r2SCAN+rVV10 gives niobium sulfide (NbS2) (R-3m, no. 166) (+2.4% biaxial strain parallel to (0001)) a density of states within about 0.2 eV of the Fermi level of 0.680 states/eV per atom and a mean Fermi velocity of 4.176 10⁵ m/s.
DFT-LDA predicts that Heusler MnNi2Sb (Fm-3m) has a density of states within about 0.2 eV of the Fermi level of 0.558 states/eV per atom, a mean Fermi velocity of 4.530 10⁵ m/s, a spin polarisation near the Fermi level of -7.34 % and a largest spin moment on one atom of 3.334 μB.
r2SCAN-L predicts that intermetallic CoSnAl2 (Cmcm, no. 63) (lattice fixed to that of CoGaAl2) has a density of states within about 0.2 eV of the Fermi level of 0.405 states/eV per atom.
r²SCAN gives Ti2ZnN (R-3m) (+2.4% uniaxial strain along [1-100], other dimensions held) a density of states within about 0.2 eV of the Fermi level of 0.581 states/eV per atom, a mean Fermi velocity of 3.098 10⁵ m/s, an energy relative to the unstrained cell of 6.455 meV/atom and a uniaxial stress, positive in tension of 6.702 GPa.
SOGGA11 gives VAsSiO (Pmma, no. 51) a density of states within about 0.2 eV of the Fermi level of 0.562 states/eV per atom, a spin polarisation near the Fermi level of 20.45 % and a largest spin moment on one atom of 1.250 μB.
GGA-PBEsol predicts that intermetallic RhCuAl (Fmmm, no. 69) has a density of states within about 0.2 eV of the Fermi level of 0.375 states/eV per atom.
PBEsol+SOC predicts that calcium lanthanum selenide (CaLaSe2) (P4/mmm, no. 123) (+1.5% biaxial strain in (001), no Poisson relaxation) has a density of states within about 0.2 eV of the Fermi level of 0.365 states/eV per atom, a mean Fermi velocity of 6.650 10⁵ m/s, an energy relative to the unstrained cell of 6.268 meV/atom and a mean in-plane stress, positive in tension of 2.424 GPa.
WC predicts that WGeO4 (P4/mmm, no. 123) (external pressure of 12 GPa) has a density of states within about 0.2 eV of the Fermi level of 0.503 states/eV per atom.
optPBE-vdW gives Y3Cu4Al2 (C2/m) a density of states within about 0.2 eV of the Fermi level of 0.731 states/eV per atom.
r²SCAN predicts that intermetallic VRuCoNi (Pmmm, no. 47) (remark: doubtful) has a density of states within about 0.2 eV of the Fermi level of 0.579 states/eV per atom, a mean Fermi velocity of 3.890 10⁵ m/s, a spin polarisation near the Fermi level of -41.17 %, a largest spin moment on one atom of 1.630 μB and an orbital moment of the most magnetic element of 0.063 μB.
HSE gives manganese cobalt boride (MnCoB2) (Pmc21, no. 26) a density of states within about 0.2 eV of the Fermi level of 0.203 states/eV per atom, a spin polarisation near the Fermi level of 27.51 % and a largest spin moment on one atom of 2.977 μB.
optB86b-vdW predicts that cobalt germanide (CoGe2) (C2/m, no. 12) has a density of states within about 0.2 eV of the Fermi level of 0.469 states/eV per atom.
SCAN predicts that La4ZnPdN4 (Cmmm) has a density of states within about 0.2 eV of the Fermi level of 0.383 states/eV per atom.
r²SCAN gives Mg2Lu2Pt3 (R-3m) a density of states within about 0.2 eV of the Fermi level of 0.468 states/eV per atom.
r²SCAN predicts that WPd2Pt (I4/mmm) (+4.5% biaxial strain in the (001) plane) has a density of states within about 0.2 eV of the Fermi level of 0.726 states/eV per atom, a mean Fermi velocity of 3.950 10⁵ m/s, an energy relative to the unstrained cell of 61.15 meV/atom and a mean in-plane stress, positive in tension of 12.69 GPa.
SOGGA predicts that Ti6C3N (C2) (on the lattice of Zr6C3N) has a density of states within about 0.2 eV of the Fermi level of 0.644 states/eV per atom.
HSE predicts that Ga5SiTe4 (I4/m) has a density of states within about 0.2 eV of the Fermi level of 0.216 states/eV per atom.
HSE gives calcium ruthenium copper silicide (CaRuCuSi2) (I-4m2, no. 119) a density of states within about 0.2 eV of the Fermi level of 0.442 states/eV per atom.
r²SCAN gives intermetallic Co4PtNi4 (I4/mmm, no. 139) (-2.4% [100] uniaxial strain) a density of states within about 0.2 eV of the Fermi level of 0.808 states/eV per atom, a spin polarisation near the Fermi level of -65.37 %, a largest spin moment on one atom of 1.949 μB, an energy relative to the unstrained cell of 6.368 meV/atom and a uniaxial stress, positive in tension of -7.760 GPa.
DFT-LDA predicts that Sr4In3Al (Pmm2) (+2.4% shear strain between [100] and [001]) has a density of states within about 0.2 eV of the Fermi level of 0.535 states/eV per atom, an energy relative to the unstrained cell of 0.508 meV/atom and a shear stress of 0.194 GPa.
rMS-RPBEl gives vanadium molybdenum chromium carbide (VMoCr2C2) (Pm, no. 6) a density of states within about 0.2 eV of the Fermi level of 0.727 states/eV per atom.
PBEsol+SOC predicts that VZrS2Se2 (C2/m) has a density of states within about 0.2 eV of the Fermi level of 0.622 states/eV per atom, a largest spin moment on one atom of 1.100 μB and a largest orbital moment on one atom, in size of 0.026 μB.
HISS gives intermetallic Ta8In (I4/mmm, no. 139) a density of states within about 0.2 eV of the Fermi level of 0.711 states/eV per atom.
HSE gives titanium iridium boride (Ti2Ir6B) (Fm-3m, no. 225) a density of states within about 0.2 eV of the Fermi level of 0.269 states/eV per atom.
HSE predicts that Pb2Hg3SeTe4 (Immm, no. 71) has a density of states within about 0.2 eV of the Fermi level of 0.289 states/eV per atom.
r2SCAN+D3(BJ) gives ruthenium iodide (RuI3) (P63/mcm, no. 193) a density of states within about 0.2 eV of the Fermi level of 0.966 states/eV per atom.
r2SCAN+SOC predicts that intermetallic Mg4Sn3 (Immm, no. 71) (applied [100]–[010] shear of +5.4%) has a density of states within about 0.2 eV of the Fermi level of 0.369 states/eV per atom.
GGA-PBEsol predicts that intermetallic FeCoPt2 (P4/mmm, no. 123) has a density of states within about 0.2 eV of the Fermi level of 0.774 states/eV per atom, a mean Fermi velocity of 3.846 10⁵ m/s, a spin polarisation near the Fermi level of -43.08 %, a largest spin moment on one atom of 2.974 μB, a magnetocrystalline anisotropy (positive for an easy axis) of 0.823 meV/atom and a magnetocrystalline anisotropy per volume (positive for an easy axis) of 10.02 MJ/m³.
MS1 gives copper tin silicide (Cu5SnSi) (P4/mmm, no. 123) (-1% [110] uniaxial strain) a density of states within about 0.2 eV of the Fermi level of 0.281 states/eV per atom.
GGA-PBEsol predicts that B2 PbS has a density of states within about 0.2 eV of the Fermi level of 0.356 states/eV per atom and a mean Fermi velocity of 4.854 10⁵ m/s.
r²SCAN predicts that intermetallic Rh3Co2 (R-3m, no. 166) has a density of states within about 0.2 eV of the Fermi level of 1.156 states/eV per atom, a spin polarisation near the Fermi level of -22.85 % and a largest spin moment on one atom of 2.054 μB.
r²SCAN predicts that L10 NiFe (P4/mmm, no. 123) has a density of states within about 0.2 eV of the Fermi level of 0.617 states/eV per atom, a mean Fermi velocity of 5.109 10⁵ m/s, a spin polarisation near the Fermi level of -53.20 %, a largest spin moment on one atom of 2.953 μB and an energy relative to the P42/mmc structure of -18.83 meV/atom. Experimentally, Fe0.5Ni0.5 (alloy, Fm-3m) has an ordered moment of 2.6 μB (for Fe, neutron diffraction and magnetometry).